compound & case & method & remark & desorption energy (E$_{des}$) [eV] \\
\hline
otherwise H-passivated C(110) diamond surface & reaction NH2* → NH2(g) (desorption of a radical) at a surface C atom, neighbouring C capped by H, 1.07 nm² simulation cell & rev-vdW-DF2//r²SCAN+rVV10 & not checked against measurements & 3.26 \\
otherwise hydrogen-terminated InN(0001) 2×2 surface with nitrogen adatoms & reaction Cl* → Cl(g) (desorption of a radical) at a surface In atom, 1.30 nm² supercell & r²SCAN+rVV10 & not checked against measurements & 4.05 \\